Ag3VSe3S [R3m], F on Se's site / r2SCAN+rVV10 with HSE06 band edges / (+1/0) level relative to the valence band maximum: 0.11 eV / (+1/0) level's depth below the conduction band minimum: 1.44 eV
orthorhombic FeSi₂, As at the Si position, site 16g at 0.13 0.23 0.45, in the growth that favours it most / r2SCAN with HSE06 band edges / defect formation enthalpy with the Fermi energy at midgap: 1.03 eV
monoclinic Ga₂O₃, defect pair of Be at the Ga position and a Ga vacancy / PBE0 (remark: Be_Ga–v_Ga can rearrange into a lower defect; v_Ga can rearrange into a lower defect) / binding energy Eb ((Be_{Ga}–V_{Ga})⁻² formed from Be_{Ga}⁻¹ + V_{Ga}⁻¹, energy cost of separating the pair): -0.09 eV
h-BN [P6₃/mmc], N vacancy / HSE06 hybrid DFT (remark: The perfect crystal gains by a distortion that a defect or a carrier set off in another calculation, so it is probably unstable at 0 K, and these numbers are for the undistorted form) / (+1/0) level relative to the valence band maximum: 3.25 eV / (+1/0) level's depth below the conduction band minimum: 1.62 eV / (0/-1) level relative to the valence band maximum: 4.27 eV / (0/-1) level's depth below the conduction band minimum: 0.60 eV